Computed values

Li2Cu2PuS4 (C2/m, no. 12) by DFT-r2SCAN => electron mass (along b) 3.4 m_e, electron mass (at 5° from the normal to the bc plane) 4.5 m_e, electron mass (at 5° from c) 26 m_e
Y2CoCdC (P4/mmm, no. 123) by DFT-r2SCAN => nearest neighbours (Co–C) 1.84 Å, nearest neighbours (Y–C) 2.54 Å, nearest neighbours (Y–Cd) 3.14 Å
Sc3Cu2Ag (P4/mmm) by DFT-r2SCAN => colour CIELAB (L*) 68, colour CIELAB (a*) 7, colour CIELAB (b*) 9, colour CIELAB (C*) 12
UFe2Ge2 (I4/mmm, no. 139) by DFT-r2SCAN => formation energy -0.3 eV per atom
Zr3TaN4 (R-3m, no. 166) by DFT-r2SCAN => daylight through a 10 nm film 51 %, width of hyperbolic range 0.00 eV, mean interband ε2 from 800 to 2500 nm 27
Au4ZnGa2 (R-3m, no. 166) by DFT-r2SCAN => mean Bader basin volume (Au) 21.5 Å³, mean Bader basin volume (Zn) 11.0 Å³, mean Bader basin volume (Ga) 12.5 Å³
Bi2Te3 (P-3m1, no. 164) by r2SCAN+rVV10 => electrons per atom (filled shells, Bi 6s) 2.0, band centre from the valence band top (filled shells, Bi 6s) -10.80 eV, electrons per atom (filled shells, Bi 6p) 2.6, electrons per atom (filled shells, Te 5s) 1.9, band centre from the valence band top (filled shells, Te 5s) -10.67 eV, electrons per atom (filled shells, Te 5p) 4.3
HfRh4Zn2In (P4/mmm, no. 123) by DFT-r2SCAN => formation energy -0.7 eV per atom
Sr(NH3)2Cl2 (C2/m, no. 12) by r2SCAN+rVV10 => formation energy -1.1 eV per atom
Np3Rh4P4 (Immm, no. 71) by DFT-r2SCAN => resistivity times mean free path along worst axis 63.5 ×10⁻¹⁶ Ω m², spin polarisation of current -21 %
La5IrGa2 (Pbam, no. 55) by DFT-r2SCAN => volume 30 Å³ per atom
ZrCo4Zn8 (I4/mmm, no. 139) by DFT-r2SCAN => unscreened plasma energy of free electrons 3.61 eV, least unscreened plasma energy over polarisations 2.89 eV, lowest plasmon 14.13 eV, plasmonic quality −ε1/ε2 at 633 nm 0.11, sunlight absorbed by an opaque piece 41 %, daylight through a 10 nm film 26 %
Sc6P2N (P2_1/c, no. 14) by DFT-r2SCAN => interband ε2 (0.5 eV) 50, interband ε2 (0.75 eV) 29, interband ε2 (1 eV) 24, interband ε2 (1.25 eV) 20, interband ε2 (1.5 eV) 17, interband ε2 (2 eV) 9.8
LiSrPuBr6 (P-31c, no. 163) by r2SCAN+rVV10 => sizes of spin moments (with spin-orbit coupling, Pu) 4.64 μB, net spin moment (with spin-orbit coupling) 4.86 μB per formula unit
Mg4Zn2Al (R-3m) by DFT-r2SCAN => interband ε2 (3 eV) 8.2, interband ε2 (5 eV) 1.4
AgSbSO2F6 (P2_1/c, no. 14) by DFT-r2SCAN => formation energy -1.9 eV per atom